First-principles data

compound & symmetry & case & method & remark & ideal biaxial strength (first peak of the true stress) [GPa] & engineering biaxial strain at the peak stress [%] & ratio of the ideal strength to the biaxial modulus \\
\hline
elemental silicon & Fd$\bar{3}$m, cubic & (110) biaxial tension, equal in-plane strains, zero out-of-plane normal stress & DFT (r2SCAN) & not checked against measurements & 18.7 & 18 & 0.084 \\